crystal	system	functional	θ_vdW	maximum gap diameter, d_max [Å]	mean z_top of the molecules above the surface [Å]
bare copper(111)	inhibitor layer of 1-hexyne (bound by BuCCH → C6H9* + ½ H2), 1.48 nm² cell, 0.7 molecules per nm²	r2SCAN+rVV10	0.23	8.6	4.4